Calculated properties

r²SCAN predicts that LaEr₃S₆ (301̄) in P2₁/m (terminated by 2 S over S, from the bulk band edges) (remark: 4f levels left out) has an ionization potential of 6.3 eV.
r²SCAN predicts that La₂CuO₄ (110) in Cmce (terminated by La over O, from the bulk band edges) has an ionization potential of 3.0 eV.
r²SCAN+U predicts that the (001) surface of V4O3F9 in C2 (ending in half a plane of O over F, from the bulk band edges) has an ionization potential of 7.5 eV.
HSE gives K₃Ta₂AsS₁₁ (110) in Cc (terminated by S over KAsS, from the bulk band edges) an ionization potential of 6.0 eV.
r²SCAN gives the (100) surface of LaCrS3 in Pnma (ending in S over La, from the bulk band edges) an ionization potential of 5.4 eV.
r²SCAN gives the (100) surface of LaSF in P4/nmm (ending in half a plane of LaSF over LaSF, from the bulk band edges) an ionization potential of 5.7 eV.
HSE gives Na₂Zn(OH)₄ (010) in P2₁/c (terminated by H over Na, H (out of OH₂), O, OH (out of OH₂) and OH, from the bulk band edges) an ionization potential of 5.7 eV.
r²SCAN+U gives MnNbF₆ (110) in P1̄ (terminated by F over 2 F, from the bulk band edges) an ionization potential of 5.1 eV.
HSE gives the (100) surface plane of lanthanum orthoferrite (LaFeO₃) (terminated by 2 O over La, from the bulk band edges) an ionization potential of 6.5 eV.
r²SCAN predicts that the (14-50) surface of BaIrF6 in R-3 (ending in F (out of BaIrF2) over half a plane of F, half a plane of F, BaIrF (out of BaIrF2) and 2 F, from the bulk band edges) has an ionization potential of 6.8 eV.
HSE gives the (010) surface of Rb2Ag(SCN)3 in P21/c (ending in Rb over N, from the bulk band edges) an ionization potential of 5.2 eV.
HSE predicts that RuMo₂S₄ (010) in P1̄ (terminated by S over MoS, from the bulk band edges) has an ionization potential of 5.4 eV.
HSE predicts that Na₂CN₂ (001) in C2/m (terminated by Na over N, from the bulk band edges) has an ionization potential of 4.0 eV.
r²SCAN gives K₄Ru(NO₂)₆ (101̄1) in R3̄ (terminated by O over KO, from the bulk band edges) an ionization potential of 5.7 eV.
HSE gives CaAl2Si2-type BaMg₂As₂ (0001) (terminated by Mg over As, from the bulk band edges) an ionization potential of 4.2 eV.
HSE predicts that SrCaF₄ (0001) in R3̄m (terminated by F over Ca, from the bulk band edges) has an ionization potential of 9.5 eV.